* WMo2Se2Te4 (space group P-6m2, hexagonal), As substituting for Te (As_Te) (site 2 of 2), 1-in-16 replacement: r²SCAN+rVV10 net spin magnetic moment per cell 1 μ_B, largest atomic spin magnetic moment 0.171 μ_B
* Y3RuO6 (space group R-3), neutral Cu interstitial, 40-atom cell: r²SCAN0 net spin magnetic moment per cell 3 μ_B, largest atomic spin magnetic moment 1.708 μ_B
* TiS3 (space group P21/m, monoclinic), Co substituting for Ti (Co_Ti), x_Co = 25%: rVV10 net spin magnetic moment per cell 1 μ_B, largest atomic spin magnetic moment 0.591 μ_B
* rutile SnO2 (space group P42/mnm, tetragonal), Ir substituting for Sn (Ir_Sn), 1-in-8 replacement: BEEF-vdW net spin magnetic moment per cell 1 μ_B, largest atomic spin magnetic moment 0.644 μ_B